Simulation summary

r²SCAN+rVV10 predicts that one N2 molecule in amorphous carbon hydrogenated to 36 at.% H (model composition C96H54) (at the minimum-energy site of one simulation cell, centre 2.69 Å from the closest atom of the guest-free glass, closest contact N···H = 2.62 Å) (remark: not checked against measurements; the glass is a bond-switching model; for the intact gas, which may also react with the glass) has a solution energy (from the free gas, negative if bound) of -0.30 eV and a zero-point correction to the solution energy of 0.02 eV.